Relaxed structures from a DFT study of these cases:
- MoO2Cl2 adsorbed on a full inhibitor layer of octylphosphonic acid (bound by OctPO3H2 → OctPO3H2*; 4.5 per nm²) on amorphous Al2O3 with 7.2 OH per nm²
- the reaction [C8H17O3P]H* + MoO2Cl2 → [C8H17O3P]MoO2Cl* + HCl at a full inhibitor layer of octylphosphonic acid (bound by OctPO3H2 → OctPO3H2*; 4.5 per nm²) on amorphous Al2O3 with 7.2 OH per nm²
- the reaction O-H* + MoO2Cl2 → O-MoO2Cl* + HCl at a full inhibitor layer of octylphosphonic acid (bound by OctPO3H2 → OctPO3H2*; 4.5 per nm²) on amorphous Al2O3 with 7.2 OH per nm²
- MoO2Cl2 adsorbed on a full inhibitor layer of octylphosphonic acid (bound by OctPO3H2 → OctPO3H2*; 4.5 per nm²), less one molecule per cell, on amorphous Al2O3 with 7.2 OH per nm²
- the reaction [C8H17O3P]H* + MoO2Cl2 → [C8H17O3P]MoO2Cl* + HCl at a full inhibitor layer of octylphosphonic acid (bound by OctPO3H2 → OctPO3H2*; 4.5 per nm²), less one molecule per cell, on amorphous Al2O3 with 7.2 OH per nm²
- the reaction O-H* + MoO2Cl2 → O-MoO2Cl* + HCl at a full inhibitor layer of octylphosphonic acid (bound by OctPO3H2 → OctPO3H2*; 4.5 per nm²), less one molecule per cell, on amorphous Al2O3 with 7.2 OH per nm²

They can include metastable forms and reference structures, such as a clean host or a free molecule. Learned potentials proposed many of the starting structures, and made any amorphous part.

A slab (Al36C32ClH89MoO75P4), relaxed in r2SCAN+rVV10 with the first 52 atoms held:
238
Lattice="10.3634 0 0 -0.0736 10.699 0 0 0 37.5" pbc="T T F"
H 0.559 4.656 6
H 9.607 0.713 6.199
H 5.632 10.403 6.731
O 0.467 5.129 6.829
O 9.748 10.666 6.761
H 9.216 6.821 7.071
O 5.081 10.394 7.52
H 5.85 3.325 7.611
H 1.074 0.032 7.696
O 8.667 6.339 7.703
O 9.895 2.857 7.856
O 7.309 9.059 7.923
O 7.394 1.112 8.008
O 5.21 2.731 8.013
O 2.407 3.369 8.13
Al 9.449 4.684 8.081
Al 1.776 5.05 8.104
O 2.843 6.349 8.106
Al 8.641 10.293 8.097
O 1.708 0.529 8.281
Al 1.059 2.227 8.485
Al 5.694 1.061 8.626
O 7.882 4.029 8.639
O 9.609 8.793 8.656
Al 8.473 2.212 8.85
Al 5.698 9.097 8.78
Al 8.071 7.672 8.858
O 3.776 9.044 9.201
Al 3.864 3.176 9.336
O 0.419 4.942 9.326
O 9.387 0.712 9.424
Al 3.141 7.388 9.432
O 4.031 1.361 9.509
O 6.329 7.542 9.528
Al 2.936 10.63 9.5
O 5.972 10.427 9.972
Al 6.879 4.149 10.114
O 0.801 2.328 10.245
O 5.134 4.168 10.174
Al 10.305 8.272 10.16
O 1.593 7.613 10.329
O 9.011 7.104 10.36
O 7.605 2.534 10.503
O 2.728 4.054 10.619
Al 0.226 0.58 10.739
O 4.096 6.629 10.674
Al 0.954 4.024 10.782
O 1.936 10.629 10.955
O 7.274 5.504 11.122
Al 5.875 6.843 11.183
O 9.971 9.604 11.252
Al 4.009 4.947 11.604
Al 5.96 10.105 11.622
Al 8.887 5.928 11.703
O 9.995 4.511 11.902
Al 8.063 1.838 12.104
Al 2.025 7.178 12.084
O 6.418 8.458 12.195
O 9.764 1.267 12.291
O 4.439 10.558 12.395
O 6.904 0.581 12.606
O 5.257 5.974 12.608
O 0.293 7.402 12.631
O 4.61 3.549 12.674
O 2.518 5.604 12.718
Al 2.633 10.356 12.654
Al 10.134 9.106 12.876
O 2.801 8.504 12.963
O 2.367 1.47 13.249
O 7.751 3.186 13.211
O 8.564 5.944 13.504
O 0.974 10.18 13.462
Al 0.6 1.207 13.689
Al 3.58 2.604 13.7
Al 6.077 3.427 13.745
Al 9.423 4.278 13.803
Al 5.387 0.306 13.906
Al 7.112 8.531 13.882
O 8.856 8.642 13.943
O 0.111 2.842 14.243
Al 5.166 6.197 14.302
Al 9.95 6.933 14.335
O 5.128 1.953 14.447
O 0.45 5.37 14.45
Al 2.202 5.455 14.637
O 3.654 10.168 14.683
O 2.838 3.75 14.817
O 6.513 7.203 14.838
Al 2.879 8.378 14.806
O 6.401 9.917 14.806
H 0.707 3.207 14.912
O 6.012 4.746 14.898
O 3.587 6.713 14.857
O 1.082 7.888 15.101
O 0.199 0.663 15.464
O 8.559 4.264 15.498
Al 7.532 5.762 15.454
H 3.34 10.572 15.502
H 0.271 10.42 15.617
H 9.551 0.883 15.703
O 8.207 1.271 15.848
H 2.825 3.435 15.798
O 9.016 6.871 15.936
H 1.053 7.679 16.046
H 8.754 7.766 16.237
Al 7.17 10.586 16.267
Al 8.402 2.868 16.498
O 1.997 5.558 16.591
O 2.94 8.779 16.593
H 5.055 0.308 17.023
O 8.146 9.334 17.031
O 6.937 5.775 17.212
O 5.946 0.53 17.314
O 2.744 3.243 17.272
H 6.195 3.813 17.283
H 6.232 2.181 17.402
O 6.768 3.027 17.366
O 9.725 2.748 17.64
H 8.791 9.85 17.595
P 2.713 4.722 17.65
H 9.488 5.874 17.677
O 4.222 5.164 17.784
H 4.278 6.146 17.997
H 7.691 8.388 18.049
H 1.88 2.256 18.071
P 3.146 8.691 18.099
O 9.59 0.295 18.448
P 7.562 6.198 18.529
H 1.053 7.707 18.539
H 0.928 9.471 18.494
O 3.729 10.139 18.49
O 1.373 1.573 18.622
O 9.078 5.727 18.554
O 4.077 7.632 18.579
P 10.172 1.652 18.653
O 7.468 7.707 18.808
C 1.53 8.638 18.872
H 0.873 4.812 19.14
C 1.946 5 19.244
O 4.805 2.086 19.405
H 2.064 6.071 19.435
H 6.689 4.322 19.635
Mo 4.85 0.433 19.727
C 6.754 5.387 19.882
H 5.731 5.776 19.855
H 8.593 2.448 20.184
C 9.679 2.305 20.25
H 2.306 3.152 20.312
Cl 6.877 10.522 20.298
H 10.12 3.301 20.364
C 2.537 4.216 20.418
H 3.629 4.289 20.408
C 1.635 8.69 20.397
H 2.489 8.086 20.727
H 1.861 9.717 20.697
H 9.883 8.798 20.833
H 0.179 7.171 20.876
C 0.395 8.214 21.143
O 4.021 0.26 21.179
H 9.608 0.415 21.275
H 8.364 5.153 21.31
C 7.36 5.59 21.27
C 10.008 1.419 21.446
H 0.732 1.309 21.543
H 7.471 6.659 21.477
C 1.998 4.739 21.745
H 0.903 4.819 21.693
H 2.359 5.765 21.901
H 6.341 3.879 22.092
C 6.466 4.945 22.326
H 5.464 5.388 22.257
H 8.344 2.158 22.58
C 0.624 8.335 22.644
C 9.42 1.994 22.728
H 1.954 2.871 22.807
H 9.856 2.985 22.914
C 2.371 3.877 22.943
H 1.565 7.829 22.896
H 0.78 9.391 22.897
H 3.46 3.745 22.982
H 9.726 6.707 23.268
H 8.937 8.274 23.317
C 9.886 7.763 23.523
C 6.985 5.102 23.748
H 9.161 0.135 23.776
H 7.973 4.631 23.834
C 9.624 1.115 23.952
H 7.135 6.166 23.962
H 0.332 0.924 24.094
H 0.806 4.692 24.177
C 1.877 4.458 24.261
H 2.377 5.419 24.444
H 5.905 3.436 24.584
H 5.053 4.965 24.681
C 6.045 4.506 24.789
C 10.226 7.881 25.005
H 7.977 1.943 25.058
C 9.044 1.736 25.214
H 0.826 7.388 25.189
H 1.575 2.587 25.276
H 0.01 8.938 25.259
H 9.518 2.712 25.385
H 3.157 3.289 25.538
C 2.092 3.538 25.454
H 9.041 6.221 25.666
H 8.21 7.759 25.741
C 9.177 7.276 25.926
C 6.528 4.693 26.221
H 7.52 4.236 26.337
H 8.642 10.605 26.301
H 6.663 5.763 26.421
C 9.211 0.874 26.457
H 10.276 0.647 26.603
H 0.542 4.394 26.673
C 1.605 4.135 26.768
H 2.128 5.082 26.95
H 5.452 3.035 27.068
H 4.588 4.557 27.131
C 5.58 4.108 27.259
C 9.539 7.398 27.399
H 7.591 1.743 27.564
H 0.124 6.896 27.609
C 8.656 1.53 27.714
H 9.65 8.446 27.691
H 1.271 2.257 27.797
H 9.143 2.503 27.853
C 1.803 3.199 27.953
H 8.777 6.95 28.041
H 2.861 2.96 28.088
C 6.06 4.326 28.687
H 7.042 3.874 28.843
H 1.437 3.638 28.883
H 6.15 5.393 28.907
H 8.261 10.416 28.858
C 8.841 0.68 28.962
H 9.9 0.477 29.143
H 5.372 3.893 29.416
H 8.44 1.173 29.85
